{"compound": "HfO2, tetragonal, S.G. P42/nmc, cation sites 3.12% Sc and 3.12% V", "system": "σ = 0, single SQS configuration, Hf30ScVO64", "method": "hybrid DFT (HSE06)", "remark": "not checked against measurements; the tetragonal cell is distorted, and is tetragonal only on average; the cell is held, and may deform if free", "average high-frequency dielectric constant ε∞": 4.44}
{"compound": "hexagonal La2O3", "space_group": "#164", "system": "Zn_La, charge +1, spin 1, about Cs symmetry, nucleus: Zn with 4 O at 2.00 to 2.09 Å, part of the defect, 3.34 Å from the atom with the most spin", "method": "DD-PBE0 on HSE06 geometries", "remark": "a lower, rearranged state exists; the isotropic part lacks core polarization", "⁶⁷Zn Fermi contact parameter a [MHz]": -2.11, "axial hyperfine parameter b(⁶⁷Zn) (where A∥ = a + 2b) [MHz]": 0.05}
{"compound": "pristine α-Al2O3(0001)", "system": "reaction AlCl3(CO)* + CO(g) → AlCl3(CO)2* at a top Al atom (originally bonded to 3 O), periodic surface cell, 1.37 nm² in area", "method": "ωB97M-V//r2SCAN+rVV10", "remark": "not checked against measurements; a state may be metastable; the last uptake includes an O atom's return to its site", "ΔE of ligand uptake [eV]": -0.17}
{"compound": "a free-standing (001) film of 2 cation layers cut from polar orthorhombic (Pca21) ZrO2", "system": "polar axis c, with 2 H2O taken up on each face per 27 Å² cell", "method": "r2SCAN+rVV10", "remark": "not checked against measurements; it may have no barrier to the lower form; only metastable", "cation interlayer distance d_1,2, counted from the positive polar face [Å]": 2.601}
{"compound": "monoclinic P21/c ZrO2 with uncompensated V_O on 1.56% of the O sites", "system": "sharing the in-plane lattice of the polar phase's (001) film at 0% biaxial strain, in the orientation where its own energy is lowest, Zr32O63 computational cell", "method": "DFT (PBEsol)", "remark": "not checked against measurements", "energy referenced to the polar Pca21 film [meV per formula unit]": -42.0}
{"compound": "hexagonal 2H-MoS2 (P63/mmc) with S sites 2.08% occupied by I (7.7×10²⁰ dopants/cm³)", "system": "bulk layered structure, periodically repeated neutral impurities, r2SCAN+rVV10 lattice of the pure host, spin-orbit coupling not included", "method": "LAK on r2SCAN+rVV10 geometries", "remark": "not checked against measurements; its carriers are neither clearly free nor bound", "energy of the K conduction valley above the CBM, undoped host [eV]": 0.039, "doping-induced change in the K conduction-valley energy relative to the CBM [eV]": 0.104}
{"compound": "diamond (C)", "system": "Si_C–Vac_C pair, charge 0, spin 1, about D3d symmetry, nucleus: C with 4 C at 1.54 to 1.56 Å, 2.49 Å from the atom with the most spin, mean of 6 alike", "method": "hybrid DFT (HSE06)", "isotropic ¹³C hyperfine coupling constant [MHz]": 3.69, "¹³C anisotropic hyperfine parameter b (A∥ = a + 2b) [MHz]": 1.11, "Voronoi spin population of the atom [electrons]": 0.015, "PAW-sphere s spin population of the atom [electrons]": 0.001, "integrated p spin density inside the atomic PAW sphere [electrons]": 0.011}
{"compound": "gaseous BeCl", "system": "name: beryllium monochloride", "method": "binary-encounter-Bethe (BEB) theory on G0W0 levels//ωB97X-D3(BJ)", "remark": "not checked against measurements", "electron energy at the peak of the ionisation cross section [eV]": 60}
{"compound": "Gd substituting for Zr at the 180° domain wall on (100) in ferroelectric orthorhombic (Pca2_1) ZrO2", "system": "defect at (0, 0, 0) of the nonpolar prototype cell, charge state -1, one per 51 Å² of a wall that preserves the tetragonal pattern and polar-layer registry", "method": "r2SCAN on r2SCAN+rVV10 geometries", "remark": "not checked against measurements; uncorrected for its images' field, which can attract the wall", "abs(ΔE) between the two domains [eV]": 0.004}
{"compound": "β-Ga2O3", "space_group": "C2/m", "system": "Be on Ga's site next to Li on Ga's site, charge -2, spin 1/2, on the Ga site with 4 O at a mean 1.84 Å and the Ga site with 6 O at a mean 2.00 Å, about C1 symmetry, nucleus: Be with 4 O at 1.63 to 1.74 Å, part of the defect, 1.69 Å from the atom with the most spin", "method": "r2SCAN on HSE06 geometries", "isotropic hyperfine coupling constant for ⁹Be [MHz]": 4.05, "axial hyperfine constant (A∥ − a_iso)/2 of the ⁹Be nucleus [MHz]": -1.28, "CQ(⁹Be) [MHz]": 0.53, "Voronoi spin population of the atom [electrons]": -0.010}
{"compound": "excess Mo atom in non-crystalline MgAl2O4", "system": "charge +2, Fermi level at the gap centre, ⟨lowest-energy site⟩ averaged over the simulation cells", "method": "PBEsol on r2SCAN geometries", "remark": "not checked against measurements; a learned potential made the glass", "incorporation energy with respect to bulk Mo [eV]": 3.75, "solution energy relative to a free Mo atom [eV]": -3.37}
{"compound": "diamond-cubic Ge", "space_group": "Fd-3m", "system": "Ga on Ge's site next to N on Ge's site, at the measured lattice, charge -1, spin 1/2, about C3v symmetry, nucleus: Ge with 4 Ge at 2.45 to 2.46 Å, 9.67 Å from the atom with the most spin, mean of 3 alike", "method": "PBEsol on HSE06 geometries", "remark": "the cell is far too small for this state; sensitive to the k-mesh", "Voronoi spin population of the atom [electrons]": 0.005}
{"compound": "Ge4SeS3", "space_group": "P-1", "system": "Mo on Ge's site, an ordered alloy, on the 2i site with 3 S neighbours at a mean 2.44 Å", "method": "hybrid DFT (HSE06)", "remark": "less sure for a partly filled d or f shell", "ε(+1/0) − Ev [eV]": 0.78, "Ec − ε(+1/0) [eV]": 0.86}
{"compound": "reaction of GeHF3 with HF to form GeF4 and H2 in the gas phase", "method": "ωB97X-D3(BJ)", "r_Ge–F (new bond in product 1) [Å]": 1.70, "Mayer bond order between the newly bonded Ge and F atoms in the first product": 1.07, "Hirshfeld atomic charge of germanium in product 1 [e]": 0.77, "length of the new H-H bond in the second product [Å]": 0.76, "Mayer bond index for the second product's new H-H bond": 1.00}
{"compound": "silicon dangling bond back-bonded to three silicon atoms near the interface of HfSiO4 with Si(001)", "system": "0.5 Å into the Si from interface 2, the lower (001) face of Si against HfSiO4, total charge 0, reaction: Si• + HCl → Si-Cl + H", "method": "RPBE", "remark": "one path at one site in one model; not checked against measurements", "reaction energy from isolated reactants to isolated products [eV]": 1.15}
{"compound": "Pd-doped Cu(111) (one substitutional dopant, site 4.1 Å below the surface)", "method": "RPBE on rescaled rev-vdW-DF2 geometries", "remark": "the same calculation in rev-vdW-DF2 missed its lab check on pure metals", "substitution energy of Pd for Cu relative to bulk Pd and bulk Cu [eV]": -0.45}